Simulation summary

RPBE gives a single rhodium adatom at an A-type step, with its square microfacet, on Au(111) (remark: the same calculation in r2SCAN+rVV10 missed its lab check on metal adatoms; the adatom is metastable, as it's lower once it enters or rearranges the surface) an E_ads at the step foot (vs. free atom, negative = bound) of -3.496 eV.